First-principles data

Q: What does rev-vdW-DF2 give for Ti in place of one Si atom 3.1 Å below the Si-terminated C54-TiSi2(111) surface (axes a < b < c) (remark: this method missed its lab check on pure metals; the clean surface is partly reconstructed)?
A: The substitution energy (Ti taken from solid Ti, Si returned to solid Si) is 0.32 eV and the segregation energy (from the like site 4.4 Å deep, negative if this site is favored) is -0.47 eV.